DFT results

Formula; Space group; System; Method; Remark; Result
MnSe; -; (001) film, about 10 Å thick; GGA-PBEsol; -; "density of states within about 0.2 eV of the Fermi level 0.755 states/eV per atom; spin polarisation near the Fermi level -22.09 %; largest spin moment on one atom 3.843 μB"
(010) orthorhombic CN2NbTi2 surface; No. 44; 4.3 Å thick layer; r2SCAN meta-GGA; doubtful; density of states within about 0.2 eV of the Fermi level 0.436 states/eV per atom
(11-20) rhombohedral CHfNNb surface; No. 160; 7.9 Å thick layer; rev-vdW-DF2; doubtful; density of states within about 0.2 eV of the Fermi level 0.427 states/eV per atom
PdNi; R-3m; (10-10) surface, 4.6 Å film; PW91; -; "density of states within about 0.2 eV of the Fermi level 1.601 states/eV per atom; spin polarisation near the Fermi level -76.75 %; largest spin moment on one atom 0.926 μB"